polar orthorhombic (Pca21) ZrO2 with Lu on 12.5% of the cation sites and Nb on 12.5% of the cation sites, stress-free, one quasi-random Zr24Lu4Nb4O64 cell, single domain, axis 1 the long one and 3 along the polarization as counted from fluorite
functional: r2SCAN+rVV10
remark: not checked against measurements
elastic stiffness C11: 339 GPa
elastic stiffness C22: 368 GPa
elastic stiffness C33: 356 GPa
elastic stiffness C23: 118 GPa
elastic stiffness C13: 96 GPa
elastic stiffness C12: 128 GPa

polar orthorhombic (Pca21) ZrO2 with Ca on 3.12% of the cation sites and Mo on 3.12% of the cation sites, stress-free, one quasi-random Zr30CaMoO64 cell, single domain, axis 1 the long one and 3 along the polarization as counted from fluorite
functional: PBEsol
remark: not checked against measurements
elastic stiffness C11: 327 GPa
elastic stiffness C22: 356 GPa
elastic stiffness C33: 346 GPa
elastic stiffness C23: 118 GPa
elastic stiffness C13: 99 GPa
elastic stiffness C12: 128 GPa

wurtzite AlN with B on 12.5% of the cation sites and Gd on 12.5% of the cation sites, stress-free, one quasi-random Al36B6Gd6N48 cell, single domain
functional: PBEsol
remark: not checked against measurements
elastic stiffness C11: 270 GPa
elastic stiffness C12: 122 GPa
elastic stiffness C13: 117 GPa
elastic stiffness C33: 256 GPa
elastic stiffness C44: 78 GPa

polar orthorhombic (Pca21) Hf0.5Zr0.5O2 with Sc on 6.25% of the cation sites and compensating vacancies on 1.56% of the O sites, (001) layer strained biaxially by -3%, random alloy modelled by a single Hf15Zr15Sc2O63 SQS, no domain walls, long axis as 1 and polarization direction as 3, fluorite taken as the nonpolar reference
functional: LDA
remark: not checked against measurements
elastic stiffness C11: 466 GPa
elastic stiffness C22: 404 GPa
elastic stiffness C33: 445 GPa
elastic stiffness C23: 171 GPa
elastic stiffness C13: 161 GPa
elastic stiffness C12: 238 GPa

wurtzite Al0.75Sc0.25N alloyed with Y at 8.33% of the cation sites, (0001) film, +2% biaxial strain, one Al32Sc12Y4N48 SQS, single-domain
functional: LDA
remark: not checked against measurements
elastic stiffness C11: 277 GPa
elastic stiffness C12: 143 GPa
elastic stiffness C13: 133 GPa
elastic stiffness C33: 168 GPa
elastic stiffness C44: 109 GPa

wurtzite GaN with 25% Be and 25% Si on the cation sublattice, zero stress, single Ga24Be12Si12N48 SQS, monodomain state
functional: PBEsol
remark: not checked against measurements
elastic stiffness C11: 367 GPa
elastic stiffness C12: 118 GPa
elastic stiffness C13: 94 GPa
elastic stiffness C33: 407 GPa
elastic stiffness C44: 108 GPa

polar orthorhombic (Pca21) HfO2 with Sr on 3.12% of the cation sites and compensating vacancies on 1.56% of the O sites, (111) layer strained biaxially by -2%, random alloy modelled by a single Hf31SrO63 SQS, no domain walls, long axis as 1 and polarization direction as 3, fluorite taken as the nonpolar reference
functional: r²SCAN
remark: not checked against measurements
elastic stiffness C11: 418 GPa
elastic stiffness C22: 402 GPa
elastic stiffness C33: 395 GPa
elastic stiffness C23: 134 GPa
elastic stiffness C13: 131 GPa
elastic stiffness C12: 166 GPa

polar orthorhombic (Pca2_1) Hf0.5Zr0.5O2, Gd on 12.5% of cation sites, Ce on 6.25% of cation sites, compensating O vacancies on 3.12% of O sites, σ = 0, Hf13Zr13Gd4Ce2O62 SQS (one configuration), monodomain, direction 1 = longest axis, direction 3 = +P defined from the fluorite structure
functional: r²SCAN
remark: not checked against measurements; the polar phase is strongly distorted; a more distorted form of the stress-free polar phase is lower
elastic stiffness C11: 321 GPa
elastic stiffness C22: 391 GPa
elastic stiffness C33: 390 GPa
elastic stiffness C23: 137 GPa
elastic stiffness C13: 116 GPa
elastic stiffness C12: 123 GPa

Hf0.5Zr0.5O2 (Pca2₁) doped with Sn at 6.25% of the cation sublattice, σ = 0, Hf15Zr15Sn2O64 SQS (one configuration), monodomain, direction 1 = longest axis, direction 3 = +P defined from the fluorite structure
functional: HSE06
remark: not checked against measurements
elastic stiffness C11: 297 GPa
elastic stiffness C22: 400 GPa
elastic stiffness C33: 388 GPa
elastic stiffness C23: 120 GPa
elastic stiffness C13: 69 GPa
elastic stiffness C12: 111 GPa

wurtzite AlN alloyed with Er at 50% of the cation sites, zero stress, single Al24Er24N48 SQS, monodomain state
functional: r2SCAN+rVV10
remark: not checked against measurements
elastic stiffness C11: 219 GPa
elastic stiffness C12: 133 GPa
elastic stiffness C13: 121 GPa
elastic stiffness C33: 175 GPa
elastic stiffness C44: 80 GPa

polar orthorhombic (Pca2_1) HfO2, Y on 6.25% of cation sites, Sc on 6.25% of cation sites, compensating O vacancies on 3.12% of O sites, σ = 0, Hf28Y2Sc2O62 SQS (one configuration), monodomain, direction 1 = longest axis, direction 3 = +P defined from the fluorite structure
functional: r2SCAN+rVV10
remark: not checked against measurements
elastic stiffness C11: 378 GPa
elastic stiffness C22: 386 GPa
elastic stiffness C33: 394 GPa
elastic stiffness C23: 132 GPa
elastic stiffness C13: 122 GPa
elastic stiffness C12: 151 GPa

wurtzite AlN with Li on 8.33% of the cation sites and Si on 16.7% of the cation sites, stress-free, one quasi-random Al36Si8Li4N48 cell, single domain
functional: HSE06
remark: not checked against measurements
elastic stiffness C11: 381 GPa
elastic stiffness C12: 127 GPa
elastic stiffness C13: 99 GPa
elastic stiffness C33: 366 GPa
elastic stiffness C44: 117 GPa

wurtzite AlN with Zn on 16.7% of the cation sites and Hf on 16.7% of the cation sites, (0001) film at -2% biaxial strain, one quasi-random Al32Zn8Hf8N48 cell, single domain
functional: PBEsol
remark: not checked against measurements
elastic stiffness C11: 319 GPa
elastic stiffness C12: 155 GPa
elastic stiffness C13: 125 GPa
elastic stiffness C33: 290 GPa
elastic stiffness C44: 76 GPa

wurtzite AlN with Lu on 4.17% of the cation sites, stress-free, one quasi-random Al46Lu2N48 cell, single domain
functional: LDA
remark: not checked against measurements
elastic stiffness C11: 377 GPa
elastic stiffness C12: 143 GPa
elastic stiffness C13: 118 GPa
elastic stiffness C33: 344 GPa
elastic stiffness C44: 110 GPa

Hf0.25Zr0.75O2 (Pca2₁) doped with Ce at 6.25% of the cation sublattice, σ = 0, Zr23Hf7Ce2O64 SQS (one configuration), monodomain, direction 1 = longest axis, direction 3 = +P defined from the fluorite structure
functional: LDA
remark: not checked against measurements
elastic stiffness C11: 395 GPa
elastic stiffness C22: 392 GPa
elastic stiffness C33: 373 GPa
elastic stiffness C23: 137 GPa
elastic stiffness C13: 132 GPa
elastic stiffness C12: 167 GPa

polar orthorhombic (Pca21) ZrO2 with Ca on 3.12% of the cation sites and compensating vacancies on 1.56% of the O sites, (111) layer strained biaxially by 0%, random alloy modelled by a single Zr31CaO63 SQS, no domain walls, long axis as 1 and polarization direction as 3, fluorite taken as the nonpolar reference
functional: PBEsol
remark: not checked against measurements
elastic stiffness C11: 350 GPa
elastic stiffness C22: 362 GPa
elastic stiffness C33: 359 GPa
elastic stiffness C23: 124 GPa
elastic stiffness C13: 113 GPa
elastic stiffness C12: 142 GPa

polar orthorhombic (Pca21) HfO2 with La on 3.12% of the cation sites, Sc on 3.12% of the cation sites and compensating vacancies on 1.56% of the O sites, stress-free, one quasi-random Hf30LaScO63 cell, single domain, axis 1 the long one and 3 along the polarization as counted from fluorite
functional: PBEsol
remark: not checked against measurements
elastic stiffness C11: 372 GPa
elastic stiffness C22: 370 GPa
elastic stiffness C33: 370 GPa
elastic stiffness C23: 122 GPa
elastic stiffness C13: 114 GPa
elastic stiffness C12: 144 GPa

wurtzite GaN with 16.7% Ca and 8.33% Nb on the cation sublattice, zero stress, single Ga36Ca8Nb4N48 SQS, monodomain state
functional: PBEsol
remark: not checked against measurements
elastic stiffness C11: 248 GPa
elastic stiffness C12: 117 GPa
elastic stiffness C13: 102 GPa
elastic stiffness C33: 236 GPa
elastic stiffness C44: 63 GPa

HfO2 (Pca2₁) doped with Si at 6.25% of the cation sublattice, (111) layer strained biaxially by -2%, random alloy modelled by a single Hf30Si2O64 SQS, no domain walls, long axis as 1 and polarization direction as 3, fluorite taken as the nonpolar reference
functional: r2SCAN+rVV10
remark: not checked against measurements
elastic stiffness C11: 361 GPa
elastic stiffness C22: 411 GPa
elastic stiffness C33: 405 GPa
elastic stiffness C23: 148 GPa
elastic stiffness C13: 116 GPa
elastic stiffness C12: 153 GPa

polar orthorhombic (Pca21) HfO2 with Al on 6.25% of the cation sites and compensating vacancies on 1.56% of the O sites, (001) layer strained biaxially by +2%, random alloy modelled by a single Hf30Al2O63 SQS, no domain walls, long axis as 1 and polarization direction as 3, fluorite taken as the nonpolar reference
functional: LDA
remark: not checked against measurements
elastic stiffness C11: 287 GPa
elastic stiffness C22: 373 GPa
elastic stiffness C33: 373 GPa
elastic stiffness C23: 125 GPa
elastic stiffness C13: 96 GPa
elastic stiffness C12: 92 GPa

V,N-codoped polar orthorhombic HfO2 (Pca2₁) with V on 6.25% of cation sites and N on 3.12% of anion sites, σ = 0, Hf30V2O62N2 SQS (one configuration), monodomain, direction 1 = longest axis, direction 3 = +P defined from the fluorite structure
functional: HSE06
remark: not checked against measurements
elastic stiffness C11: 297 GPa
elastic stiffness C22: 397 GPa
elastic stiffness C33: 395 GPa
elastic stiffness C23: 126 GPa
elastic stiffness C13: 81 GPa
elastic stiffness C12: 114 GPa

wurtzite Al0.67Sc0.33N with Lu on 8.33% of the cation sites, stress-free, one quasi-random Al28Sc16Lu4N48 cell, single domain
functional: HSE06
remark: not checked against measurements
elastic stiffness C11: 288 GPa
elastic stiffness C12: 148 GPa
elastic stiffness C13: 134 GPa
elastic stiffness C33: 189 GPa
elastic stiffness C44: 101 GPa

polar orthorhombic (Pca21) HfO2 with Sc on 6.25% of the cation sites and compensating vacancies on 1.56% of the O sites, (111) layer strained biaxially by +2%, random alloy modelled by a single Hf30Sc2O63 SQS, no domain walls, long axis as 1 and polarization direction as 3, fluorite taken as the nonpolar reference
functional: PBEsol
remark: not checked against measurements
elastic stiffness C11: 304 GPa
elastic stiffness C22: 368 GPa
elastic stiffness C33: 373 GPa
elastic stiffness C23: 114 GPa
elastic stiffness C13: 84 GPa
elastic stiffness C12: 111 GPa

wurtzite AlN with Ga on 50% of the cation sites, stress-free, one quasi-random Al24Ga24N48 cell, single domain
functional: PBEsol
remark: not checked against measurements
elastic stiffness C11: 360 GPa
elastic stiffness C12: 132 GPa
elastic stiffness C13: 98 GPa
elastic stiffness C33: 378 GPa
elastic stiffness C44: 99 GPa